Relaxed structures from a DFT study of these cases:
- C on O's site with added H near the interface of amorphous Al2O3 on amorphous InGaZn4O7
- C on O's site near the interface of amorphous Al2O3 on amorphous InGaZn4O7

They can include metastable forms and reference structures, such as a clean host or a free molecule. Learned potentials proposed many of the starting structures, and made any amorphous part.

A periodic cell (Al52CGa11In11O154Zn44, charge -1, net moment 1 μB), relaxed in r2SCAN:
273
Lattice="11 0 0 0 11 0 0 0 25.5228" pbc="T T T"
Al 3.62 1.352 0.031
Zn 3.559 4.395 0.054
Zn 0.553 1.335 0.211
O 5.507 3.886 0.156
O 8.56 7.748 0.161
Al 10.679 4.572 0.351
Zn 2.216 6.988 0.414
Zn 5.081 8.628 0.386
Ga 6.634 0.493 0.523
Zn 10.504 7.894 0.465
O 7.006 9.725 0.574
In 7.554 5.803 0.677
O 3.201 8.858 0.788
Zn 8.599 2.295 1.431
O 2.978 5.599 1.435
O 5.99 7.197 1.421
O 3.94 1.862 1.688
O 10.405 1.543 1.807
O 7.733 3.971 2.045
O 6.854 1.363 2.119
O 10.845 4.458 2.135
O 0.875 7.592 2.081
In 7.737 8.439 2.126
In 5.678 3.195 2.283
Zn 4.452 6.508 2.395
O 8.652 6.568 2.53
Zn 1.349 5.67 2.6
Zn 2.366 8.895 2.641
Zn 10.698 10.885 2.774
O 9.543 9.335 2.946
Ga 3.037 0.955 3.046
O 1.659 10.674 3.011
Zn 0.304 2.756 3.173
O 4.834 4.861 3.325
Zn 10.498 7.673 3.529
In 8.914 4.797 3.632
O 3.788 7.907 3.621
O 6.957 9.616 3.63
O 2.135 2.417 3.796
O 4.381 10.98 3.821
Zn 6.29 0.638 3.863
O 5.478 2.508 4.383
Zn 5.276 8.954 4.419
O 1.929 5.46 4.463
Ga 8.645 10.032 4.597
O 10.155 3.337 4.701
In 3.392 3.824 4.706
O 10.279 0.17 4.769
Zn 5.715 5.742 4.828
O 0.929 8.383 4.844
O 9.932 6.321 4.994
Zn 2.603 7.286 5.082
Zn 1.028 10.33 5.142
O 7.676 0.471 5.339
O 7.546 5.009 5.271
O 6.35 7.399 5.486
Zn 4.258 0.498 5.71
In 0.343 4.798 5.753
O 8.903 8.671 5.817
Zn 9.414 1.601 5.901
Ga 8.121 6.873 5.852
O 4.629 4.679 6.103
O 2.413 0.185 6.199
In 6.426 3.248 6.178
O 5.104 9.771 6.18
O 1.821 3.529 6.629
In 10.75 7.946 6.585
O 3.244 7.739 6.84
Zn 6.645 10.856 6.892
O 5.35 1.471 7.043
Zn 1.471 1.609 7
O 8.168 2.463 7.166
Zn 5.309 8.16 7.19
O 0.566 6.154 7.411
O 0.733 9.465 7.534
Zn 2.745 9.574 7.469
O 10.659 1.478 7.604
O 8.748 6.866 7.672
Zn 4.666 5.134 8.001
O 6.233 4.047 8.203
Zn 2.341 6.739 8.206
O 5.648 6.787 8.441
O 6.774 9.728 8.434
Ga 1.942 3.769 8.5
Zn 4.201 1.14 8.579
Zn 9.64 2.878 8.561
Zn 10.997 10.846 8.644
Zn 7.315 5.665 8.718
Zn 6.92 2.333 8.772
O 2.495 2.035 8.867
Zn 10.238 5.722 8.909
In 8.359 8.559 8.996
O 3.862 10.244 8.958
O 3.067 5.064 9.091
O 0.346 3.974 9.386
O 8.739 4.523 9.375
O 9.46 10.186 9.722
O 2.391 7.688 9.832
O 5.643 1.383 9.938
O 8.446 2.113 10.12
Zn 5.703 10.123 10.078
O 10.503 7.09 10.25
O 7.637 7.207 10.346
O 1.132 10.876 10.268
Zn 5.635 6.983 10.416
In 2.865 9.529 10.706
Ga 8.477 0.414 10.826
In 2.062 1.597 10.964
Ga 1.134 7.204 11.041
Ga 8.289 3.796 11.108
Zn 3.504 4.99 11.238
O 4.801 8.613 11.215
O 6.344 4.023 11.298
Zn 0.351 4.399 11.332
Ga 5.279 2.438 11.372
Zn 10.729 9.941 11.405
O 7.082 10.441 11.434
O 3.546 3.017 11.491
C 5.401 5.388 11.574
Zn 9.023 6.991 11.662
O 3.459 0.213 11.853
O 9.549 4.983 11.862
O 1.203 8.76 12.034
O 0.665 2.663 12.134
O 1.738 5.711 12.051
O 9.708 0.426 12.193
O 9.438 8.659 12.652
O 8.387 2.706 12.834
Zn 4.85 7.939 12.996
Zn 7.802 9.62 13.018
O 5.593 1.681 13.146
Ga 10.136 2.004 13.097
Zn 6.456 5.622 13.148
Al 4.101 0.532 13.43
Zn 0.066 8.562 13.673
Zn 9.715 5.305 13.804
O 8.108 6.311 13.786
O 3.12 7.496 13.848
Al 2.056 6.055 13.996
Ga 7.113 2.448 14.123
Zn 1.566 2.685 14.094
Zn 4.338 3.273 14.068
O 2.736 4.409 14.247
O 0.283 6.668 14.246
O 6.391 8.33 14.163
O 3.179 1.653 14.324
O 4.28 9.972 14.332
O 0.187 1.241 14.37
O 10.505 3.711 14.395
O 6.246 4.083 14.424
O 7.248 10.648 14.622
O 1.3 9.614 14.807
Al 2.913 8.892 14.923
Al 7.634 7.387 15.105
Al 5.827 9.783 15.288
Al 0.421 0 15.508
O 7.831 1.902 15.762
O 9.123 7.826 15.948
Al 8.19 0.199 15.974
O 4.384 5.675 16.025
O 1.883 6.031 16.005
O 9.768 10.427 15.953
Al 10.761 3.757 16.112
Al 2.979 4.42 16.15
Al 5.929 4.764 16.116
Al 0.232 6.717 16.077
O 4.593 3.229 16.165
O 1.496 3.256 16.261
O 6.856 6.378 16.298
O 5.347 0.145 16.575
O 10.146 5.413 16.607
O 3.25 8.424 16.579
O 6.456 8.906 16.717
O 0.96 0.519 17.022
O 7.425 4.154 17.036
Al 9.82 9.004 17.008
Al 4.845 1.773 17.112
O 0.408 8.214 17.077
O 9.869 2.841 17.259
Al 3.525 6.473 17.407
Al 1.633 1.991 17.525
Al 7.979 2.52 17.542
Al 8.571 5.394 17.556
O 7.781 0.048 17.727
Al 6.441 7.464 17.835
Al 1.995 8.674 17.823
O 3.082 4.713 17.941
O 3.301 1.531 17.953
Al 6.128 10.262 18.002
O 6.176 2.323 18.204
O 5.04 6.55 18.448
O 7.801 6.61 18.614
O 2.457 7.21 18.628
O 9.517 9.45 18.694
O 1.109 2.923 18.931
O 2.253 10.046 18.853
O 8.791 1.921 19.131
Al 10.216 3.081 19.114
O 9.207 4.592 19.104
O 5.989 8.826 19.084
O 5.12 0.143 19.347
Al 8.97 0.159 19.266
Al 3.358 0.355 19.277
Al 2.52 4.174 19.498
Al 5.758 3.084 19.723
O 3.957 3.089 20.108
O 6.469 4.678 20.058
O 1.145 5.298 20.059
Al 5.205 5.916 20.089
Al 10.028 8.501 20.082
Al 8.207 5.622 20.169
O 0.753 8.416 20.16
O 10.696 0.269 20.27
Al 2.039 6.963 20.334
Al 1.202 10.148 20.437
O 9.381 6.983 20.488
O 3.579 5.569 20.637
Al 5.047 8.635 20.578
O 7.77 10.798 20.559
O 2.465 0.421 20.81
Al 6.127 0.342 20.904
O 10.541 3.042 20.95
O 3.32 8.33 20.985
O 5.927 2.071 21.159
O 5.866 7.15 21.19
Al 0.572 4.384 21.426
Al 10.753 1.443 21.68
O 9.536 9.192 21.651
O 5.304 9.972 21.669
Al 4.276 2.624 21.854
O 2.186 3.767 22.034
O 8.367 5.552 22.033
O 1.836 6.638 22.141
Al 9.039 7.296 22.204
Al 8.419 10.48 22.236
O 0.956 10.073 22.376
O 9.239 1.131 22.525
Al 3.288 5.33 22.512
Al 2.356 0.32 22.606
O 3.976 1.141 22.775
O 4.721 4.084 22.806
Al 2.98 8.061 22.761
O 1.076 1.624 22.933
O 6.841 0.319 22.976
O 10.782 4.824 22.962
O 7.636 7.951 22.999
Al 5.982 7.215 23.089
O 4.218 6.82 23.158
Al 8.952 4.581 23.349
O 10.445 7.496 23.284
O 7.551 3.376 23.39
Al 10.624 9.309 23.395
Al 5.07 10.547 23.398
O 3.264 9.835 23.488
Al 7.898 1.659 23.554
Al 0.827 6.355 23.673
Al 1.65 3.268 23.773
O 8.969 9.95 23.902
Al 6.038 4.216 24.002
O 2.276 5.086 24.083
O 5.754 8.858 24.097
O 6.547 5.877 24.2
O 1.947 7.856 24.237
Al 7.704 8.887 24.563
O 3.037 2.742 24.739
Al 2.12 9.566 25.017
O 5.046 0.403 25.08
O 0.401 3.162 25.099
O 9.072 4.725 25.124
O 0.299 9.527 25.101
O 8.002 1.468 25.275
O 0.336 6.141 25.429
O 2.171 0.33 25.453

A periodic cell (Al52CGa11In11O154Zn44, charge -2), relaxed in r2SCAN:
273
Lattice="11 0 0 0 11 0 0 0 25.5228" pbc="T T T"
Al 3.611 1.387 0.045
Zn 3.581 4.444 0.058
Zn 0.553 1.358 0.238
O 5.524 3.916 0.182
O 8.57 7.809 0.173
Zn 5.088 8.698 0.332
Al 10.681 4.621 0.374
Zn 2.245 7.01 0.377
Ga 6.657 0.555 0.481
Zn 10.519 7.941 0.477
O 7.005 9.779 0.557
In 7.56 5.862 0.659
O 3.213 8.877 0.785
O 2.993 5.65 1.445
O 5.991 7.25 1.406
Zn 8.622 2.327 1.494
O 3.951 1.885 1.716
O 10.431 1.582 1.865
O 6.858 1.386 2.122
O 7.756 4.009 2.083
O 0.868 7.633 2.103
In 7.735 8.49 2.099
O 10.856 4.511 2.158
In 5.69 3.221 2.287
Zn 4.47 6.56 2.393
Zn 1.363 5.737 2.602
O 8.653 6.619 2.553
Zn 2.375 8.926 2.633
Zn 10.742 10.904 2.806
O 9.537 9.386 2.918
O 1.679 10.698 3.003
Ga 3.044 0.973 3.067
Zn 0.329 2.805 3.186
O 4.851 4.91 3.333
Zn 10.467 7.711 3.552
O 3.788 7.936 3.638
O 6.936 9.609 3.632
In 8.922 4.851 3.658
O 2.155 2.458 3.805
O 4.389 0.008 3.85
Zn 6.276 0.657 3.857
O 5.494 2.558 4.385
O 1.954 5.485 4.457
Zn 5.286 8.944 4.472
Ga 8.627 10.043 4.567
O 10.172 3.369 4.712
In 3.417 3.854 4.704
O 10.26 0.176 4.775
Zn 5.711 5.758 4.859
O 0.889 8.361 4.871
O 9.957 6.29 5.017
Zn 2.59 7.33 5.094
O 7.668 0.476 5.323
O 7.55 5.047 5.302
Zn 0.936 10.291 5.291
O 6.305 7.397 5.588
Zn 4.272 0.479 5.747
In 0.37 4.831 5.75
O 8.907 8.623 5.699
Zn 9.412 1.602 5.901
Ga 8.077 6.891 5.928
O 2.408 0.222 6.15
O 4.641 4.673 6.131
In 6.432 3.252 6.218
O 5.143 9.78 6.214
O 1.839 3.583 6.611
In 10.685 7.91 6.631
O 3.241 7.775 6.846
Zn 6.691 10.859 6.92
O 5.384 1.479 7.028
Zn 1.527 1.653 6.995
O 8.168 2.451 7.167
Zn 5.337 8.221 7.324
O 0.565 6.149 7.438
O 0.679 9.536 7.392
Zn 2.715 9.607 7.449
O 10.699 1.498 7.544
O 8.777 6.96 7.716
Zn 4.689 5.152 8.031
O 6.252 4.065 8.243
Zn 2.35 6.79 8.228
O 6.844 9.677 8.43
Zn 9.703 2.88 8.519
Ga 1.982 3.833 8.491
Zn 4.25 1.195 8.583
O 5.611 6.802 8.57
Zn 0.032 10.877 8.62
O 2.541 2.095 8.788
Zn 6.98 2.386 8.865
Zn 7.311 5.661 8.901
O 3.801 10.327 8.861
Zn 10.251 5.72 8.991
O 3.081 5.138 9.085
O 8.783 4.472 9.327
In 8.382 8.529 9.251
O 0.383 3.959 9.369
O 9.566 10.167 9.716
O 2.292 7.78 9.818
O 5.679 1.371 9.962
O 8.602 2.033 10.069
Zn 5.829 10.3 10.056
O 1.192 10.945 10.2
O 10.428 7.144 10.281
O 7.577 7.069 10.444
Zn 5.503 7.092 10.511
In 2.9 9.616 10.675
Ga 8.656 0.396 10.88
In 2.141 1.675 10.9
Ga 8.428 3.629 11.117
Ga 1.089 7.251 11.079
O 4.866 8.971 11.084
O 3.655 3.124 11.312
Zn 0.38 4.33 11.34
O 6.629 3.758 11.404
Zn 3.518 5.08 11.354
Zn 10.854 9.989 11.424
O 7.281 10.371 11.395
Ga 5.346 2.424 11.479
O 9.587 4.861 11.841
Zn 9.001 6.907 11.835
O 3.365 0.314 11.959
O 1.538 5.715 12.065
O 1.285 8.815 12.053
O 9.899 0.479 12.211
O 0.843 2.654 12.175
C 4.902 6.198 12.182
O 9.494 8.704 12.592
Zn 6.435 5.192 12.84
Zn 5.071 8.082 12.814
O 8.553 2.627 13.018
O 5.64 1.508 13.137
Zn 7.895 9.628 13.076
Ga 10.337 2.026 13.213
Al 4.183 0.435 13.475
O 8.056 6.195 13.603
Zn 0.105 8.585 13.666
Zn 9.4 4.902 13.842
Al 1.52 5.841 14.038
Zn 4.165 5.912 13.966
Ga 7.09 2.339 14.148
Zn 1.923 2.56 14.128
O 10.911 6.707 14.145
O 2.632 7.242 14.099
O 6.562 8.328 14.146
O 2.732 4.457 14.232
O 4.286 9.692 14.207
O 0.453 1.186 14.36
O 10.758 3.746 14.363
O 6.494 4.038 14.478
O 7.199 10.699 14.602
O 3.35 1.245 14.753
Al 2.829 8.734 14.933
O 1.286 9.579 14.907
Al 7.634 7.178 15.007
Al 5.848 9.671 15.214
Al 0.416 10.982 15.557
O 7.87 1.907 15.867
O 1.176 5.617 15.935
O 4.375 5.651 15.944
O 9.065 7.804 15.906
O 9.711 10.388 15.853
Al 8.165 0.201 15.954
Al 10.699 6.731 15.95
O 1.794 3.068 16.128
Al 0.158 4.086 16.066
Al 3.15 4.221 16.093
Al 5.934 4.526 16.098
Al 4.13 1.461 16.339
O 4.665 3.151 16.256
O 6.921 6.184 16.301
O 5.202 0.017 16.428
O 9.712 5.317 16.41
O 3.168 8.222 16.597
O 6.345 8.804 16.684
Al 9.766 9.018 16.972
O 0.276 8.103 17.067
O 0.708 0.452 17.15
O 10.672 3.019 17.32
O 7.16 3.917 17.314
Al 1.305 2.034 17.513
Al 8.34 5.233 17.53
Al 3.576 6.474 17.463
O 7.638 0.028 17.669
Al 7.627 2.215 17.712
O 3.083 1.412 17.756
O 3.051 4.764 17.84
Al 1.861 8.548 17.814
Al 6.469 7.438 17.853
Al 5.982 10.204 17.892
O 5.066 6.523 18.448
O 7.778 6.548 18.622
O 2.442 7.156 18.662
O 9.465 9.448 18.66
O 9.059 1.835 18.768
O 2.124 9.958 18.8
O 6.387 1.968 18.935
Al 3.184 0.333 19.121
O 1.293 2.842 19.125
Al 10.314 3.134 19.055
O 9.157 4.521 19.076
O 6.057 8.815 19.073
O 4.899 10.95 19.206
Al 9.04 0.15 19.253
Al 2.537 4.136 19.403
Al 5.747 3.197 19.944
O 3.952 3.19 20.116
O 1.204 5.258 20.086
Al 9.989 8.492 20.053
O 6.468 4.785 20.206
Al 8.244 5.596 20.167
Al 5.232 6.055 20.16
O 0.713 8.372 20.182
O 10.675 0.231 20.29
Al 2.065 6.942 20.366
Al 1.184 10.1 20.426
Al 6.079 0.599 20.466
O 9.38 6.965 20.47
O 7.769 10.994 20.524
Al 5.068 8.844 20.571
O 3.619 5.672 20.697
O 2.436 0.39 20.759
O 10.514 3.035 20.924
O 3.339 8.432 20.999
O 5.851 7.325 21.233
O 5.772 2.112 21.363
Al 0.637 4.297 21.418
O 9.417 9.198 21.588
O 5.391 10.243 21.573
Al 10.735 1.438 21.667
Al 4.103 2.7 21.915
O 2.261 3.728 22.098
O 8.415 5.56 22.052
O 1.858 6.672 22.158
Al 9.028 7.325 22.186
Al 8.348 10.547 22.211
O 0.93 10.07 22.367
O 9.229 1.173 22.527
Al 2.324 0.327 22.566
Al 3.315 5.393 22.551
Al 2.997 8.125 22.761
O 3.852 1.212 22.858
O 1.039 1.638 22.934
O 4.696 4.139 22.87
O 10.849 4.777 22.965
Al 5.974 7.285 23.109
O 7.655 7.933 23.057
O 6.907 0.314 23.199
O 4.216 6.878 23.207
O 10.454 7.517 23.25
Al 5.113 10.71 23.318
O 7.576 3.408 23.431
Al 8.998 4.589 23.356
Al 10.625 9.327 23.402
O 3.263 9.881 23.477
Al 7.935 1.689 23.609
Al 0.834 6.388 23.662
Al 1.617 3.302 23.815
O 9.005 9.97 23.871
Al 6.051 4.246 24.011
O 2.273 5.133 24.107
O 5.753 8.932 24.052
O 6.521 5.914 24.228
O 1.942 7.904 24.232
Al 7.712 8.956 24.543
O 2.977 2.796 24.829
Al 2.133 9.607 25.012
O 5.046 0.476 25.087
O 0.364 3.184 25.138
O 9.086 4.789 25.133
O 0.307 9.561 25.11
O 8.085 1.53 25.336
O 0.34 6.184 25.432
O 2.168 0.354 25.511

A periodic cell (Al52CGa11In11O154Zn44, charge +4), relaxed in r2SCAN:
273
Lattice="11 0 0 0 11 0 0 0 25.5228" pbc="T T T"
O 2.178 0.278 0.037
Zn 0.561 1.318 0.145
Al 3.604 1.318 0.085
Zn 3.571 4.313 0.076
Zn 2.449 6.803 0.098
O 5.503 3.821 0.156
O 8.572 7.752 0.218
Al 10.689 4.57 0.337
Zn 5.109 8.658 0.394
Ga 6.65 0.497 0.521
Zn 10.552 7.888 0.466
O 7.005 9.728 0.595
In 7.572 5.845 0.679
O 3.205 8.757 0.738
Zn 8.612 2.358 1.379
O 2.979 5.596 1.42
O 6 7.215 1.478
O 10.434 1.607 1.806
O 3.882 1.885 1.758
O 6.847 1.391 2.127
O 7.749 4.011 2.089
O 10.833 4.466 2.147
In 5.687 3.185 2.217
O 0.776 7.645 2.188
In 7.719 8.476 2.155
Zn 4.39 6.592 2.363
Zn 1.31 5.767 2.476
Zn 2.323 8.884 2.492
O 8.647 6.627 2.646
Zn 10.653 10.918 2.674
O 9.507 9.415 2.974
O 1.656 10.678 2.998
Ga 3.034 0.962 3.117
Zn 0.344 2.783 3.166
O 4.816 4.867 3.192
In 9.015 4.816 3.624
Zn 10.392 7.711 3.582
O 3.745 7.972 3.63
O 6.932 9.699 3.647
O 4.391 0.018 3.925
Zn 6.277 0.707 3.868
O 2.12 2.367 4.035
O 5.432 2.629 4.438
O 1.911 5.463 4.389
Zn 6.044 5.593 4.401
Zn 5.258 9.037 4.416
Ga 8.627 10.111 4.579
O 10.285 0.272 4.747
In 3.474 3.928 4.665
O 10.267 3.392 4.764
Zn 2.408 7.335 4.92
Zn 1.022 10.347 4.922
O 0.789 8.437 4.979
O 9.894 6.36 5.088
O 6.418 7.314 5.182
O 7.671 0.559 5.349
O 7.63 4.948 5.295
Zn 4.259 0.429 5.815
In 0.382 4.927 5.767
O 8.851 8.76 5.819
Zn 9.405 1.668 5.879
Ga 8.139 6.935 5.895
O 4.67 4.97 6.048
O 2.337 0.173 6.134
In 6.445 3.321 6.204
Zn 1.316 1.776 6.275
O 5.167 9.68 6.303
Zn 4.912 7.048 6.372
O 1.873 3.602 6.642
O 3.099 7.685 6.732
In 10.64 8.097 6.737
Zn 6.696 10.923 6.897
O 5.332 1.501 7.068
O 8.202 2.516 7.181
Zn 2.618 9.565 7.272
O 0.501 6.24 7.44
O 10.818 1.586 7.522
O 8.695 7.078 7.765
O 0.783 9.349 7.909
Zn 4.652 5.113 8.081
Zn 5.227 8.854 8.148
O 6.255 4.169 8.224
Zn 2.216 6.828 8.239
O 5.564 6.948 8.243
Zn 9.739 2.958 8.51
Ga 1.906 3.64 8.499
Zn 0.14 0.022 8.642
Zn 4.206 1.207 8.598
O 6.768 10.014 8.653
Zn 7.055 2.488 8.786
O 3.836 10.172 8.785
Zn 7.211 5.848 8.94
Zn 10.167 5.823 8.899
O 2.992 5.091 9.003
O 2.73 2.201 9.268
O 8.738 4.59 9.335
In 8.271 8.68 9.289
O 0.346 4.016 9.373
O 9.59 10.267 9.714
O 5.705 1.672 9.952
O 2.568 7.594 9.971
O 8.605 2.166 10.092
O 10.512 7.166 10.256
Zn 5.755 10.697 10.345
O 1.201 0.098 10.398
O 7.545 7.153 10.458
In 2.712 9.625 10.504
Ga 8.624 0.49 10.795
Zn 3.129 5.113 10.933
Ga 8.444 3.832 11.085
Ga 1.113 7.293 11.078
In 2.199 1.753 11.258
Zn 0.304 4.443 11.313
Ga 5.499 2.791 11.371
O 6.642 4.228 11.389
O 7.299 10.373 11.379
O 5.009 7.925 11.526
Zn 10.8 10.037 11.472
O 4.122 10.848 11.479
O 3.865 3.549 11.705
Zn 9.029 7.016 11.703
O 9.582 5.058 11.917
C 5.617 7.093 11.983
O 1.284 8.855 12.024
O 1.675 5.776 12.068
O 0.587 2.743 12.151
O 9.669 0.417 12.326
O 9.534 8.683 12.619
O 8.384 2.709 12.818
Zn 6.663 5.486 12.889
Al 4.293 0.438 13.13
O 5.624 1.756 13.076
Zn 8.169 9.945 13.073
Ga 10.105 2.078 13.188
O 2.929 1.528 13.259
Zn 0.064 8.512 13.729
Zn 4.215 3.236 13.839
O 8.086 6.417 13.76
Zn 9.677 5.362 13.897
O 3.052 7.436 13.945
Al 1.983 6.015 14.043
Ga 7.108 2.505 14.114
Zn 1.518 2.651 14.146
O 2.641 4.357 14.236
O 0.282 6.633 14.338
O 4.232 10.135 14.3
O 0.157 1.275 14.434
O 10.391 3.715 14.445
O 6.205 4.162 14.369
O 6.075 8.168 14.402
O 7.206 10.523 14.602
O 1.238 9.672 14.723
Al 2.866 9.036 14.76
Zn 4.642 7.077 15.05
Al 7.591 7.456 15.144
Al 5.738 9.746 15.324
Al 0.336 10.979 15.524
O 7.768 1.856 15.706
O 4.252 2.874 15.832
O 9.697 10.37 15.916
Al 8.109 0.141 15.977
O 9.121 7.756 15.974
Al 2.925 4.209 16.13
Al 6.134 4.791 16.086
O 4.42 5.458 16.08
O 1.961 5.92 16.085
O 1.435 3.116 16.249
Al 10.708 3.663 16.156
Al 0.323 6.644 16.181
O 6.718 6.44 16.273
O 3.346 8.546 16.392
O 5.345 0.088 16.59
O 10.24 5.345 16.698
O 6.591 8.939 16.77
O 0.929 0.408 17.042
O 7.558 4.152 16.962
O 0.475 8.215 17.03
Al 9.838 8.957 17.008
Al 4.76 1.706 17.051
O 9.829 2.74 17.301
Al 7.951 2.425 17.549
Al 1.582 1.879 17.583
Al 3.521 6.145 17.606
O 7.769 0.168 17.74
Al 8.709 5.317 17.668
Al 2.124 8.661 17.716
Al 6.458 7.457 17.89
O 3.268 1.468 17.967
O 3.113 4.456 17.957
Al 6.154 10.261 18.043
O 6.072 2.44 18.062
O 5.071 6.438 18.459
O 7.817 6.543 18.586
O 2.488 7.168 18.563
O 9.489 9.433 18.676
O 2.336 9.97 18.838
O 1.07 2.844 18.958
O 5.92 8.789 19.081
O 8.714 1.929 19.212
Al 10.187 3.011 19.189
O 9.244 4.554 19.192
Al 8.98 0.158 19.3
Al 3.402 0.306 19.296
O 5.178 0.175 19.35
Al 2.498 4.038 19.576
Al 5.748 3.044 19.695
O 1.15 5.253 20.021
O 6.481 4.63 20.067
Al 5.224 5.864 20.143
O 0.738 8.371 20.128
Al 10.007 8.484 20.079
O 3.958 3.01 20.153
Al 8.189 5.583 20.216
O 10.701 0.252 20.251
Al 2.011 6.936 20.302
Al 1.216 10.098 20.407
O 9.336 6.974 20.494
O 3.579 5.52 20.622
Al 5.027 8.602 20.603
O 7.773 10.738 20.565
O 2.467 0.377 20.794
Al 6.151 0.317 20.941
O 10.55 3.014 21.003
O 3.295 8.291 20.959
O 5.987 2.058 21.145
O 5.862 7.123 21.212
Al 0.54 4.406 21.432
Al 10.773 1.402 21.702
O 9.541 9.169 21.662
O 5.287 9.949 21.674
Al 4.368 2.579 21.876
O 2.142 3.785 22.044
O 8.339 5.545 22.064
O 1.807 6.593 22.119
Al 9.014 7.292 22.214
Al 8.422 10.452 22.247
O 0.96 10.041 22.355
O 9.247 1.097 22.53
Al 3.273 5.31 22.504
Al 2.374 0.288 22.582
Al 2.945 8.057 22.723
O 4.004 1.108 22.773
O 4.72 4.065 22.819
O 6.834 0.309 22.977
O 1.1 1.579 22.962
O 10.758 4.842 22.977
O 7.622 7.932 23.033
Al 5.963 7.212 23.12
O 4.187 6.824 23.166
O 10.405 7.487 23.312
O 7.555 3.364 23.416
Al 8.944 4.571 23.366
Al 10.621 9.299 23.391
Al 5.063 10.536 23.41
Al 7.909 1.644 23.549
O 3.255 9.827 23.496
Al 0.769 6.35 23.645
Al 1.657 3.234 23.764
O 8.968 9.938 23.916
Al 6.044 4.203 24.011
O 2.304 5.088 24.112
O 5.752 8.861 24.114
O 1.89 7.87 24.175
O 6.506 5.873 24.258
Al 7.716 8.877 24.581
O 3.018 2.69 24.762
Al 2.111 9.544 25.007
O 5.039 0.393 25.126
O 0.397 3.156 25.087
O 0.293 9.537 25.11
O 9.067 4.724 25.154
O 8.02 1.462 25.282
O 0.376 6.137 25.454
